{"compound": "Ba3Mg4Sn4", "space_group": "Immm, #71", "method": "Meep, on r²SCAN", "wire-grid extinction ratio at 365 nm [dB]": 26.9, "wire-grid transmittance at 365 nm [%]": 68}